- fluorinated monoclinic HfO2(-111), with 18.3 F per nm², N atom (bonded to 2 C and Ta, and to Hf of the surface; N-C 1.49 Å, N-Ta 2.08 Å, N-surface Hf 2.36 Å) of intact adsorbed Ta(NMe2)5, coverage 0.76 per nm²: PBEsol ΔSCF on r2SCAN+rVV10 geometries (remark: its lab check passed, but had no case like this; the surface is metastable, as it has a lower form; a bond of the surface opens) E<sub>B</sub>(N 1s) (adsorbate-free surface E<sub>vac</sub> = 0, calibrated to one experimental line) 406.41 eV
- clean TiN(100) surface, surface N atom (bonded to 5 Ti, and to B of the adsorbate; 0.1 Å below the adsorbate-free surface's top heavy atom) beside the adsorbed product of the step BH3 → BH2* + H*, surface coverage 0.86 nm⁻²: r2SCAN ΔSCF on r2SCAN+rVV10 geometries (remark: its lab check passed, but had no case like this; the product may have lower forms) N 1s BE (vs. E<sub>F</sub>, one-point calibration to experiment) 397.83 eV, N 1s binding energy shift relative to the substrate peak 0.61 eV, N 1s initial-state shift vs. the substrate line 0.33 eV, relaxation contribution to the N 1s chemical shift with respect to the substrate peak 0.28 eV